First-principles data

According to r2SCAN shifted to the HSE06 gap, NpTlO4 (space group No. 15) has an onset of direct absorption at 1 per μm of 3.16 eV, a computed onset above band gap of 0.14 eV, an onset of direct absorption at 10 per μm of 3.61 eV, a direct absorption at 589 nm of 0.00 per μm and an efficiency of an ideal solar cell 0.5 μm thick by direct absorption of 2.6 %.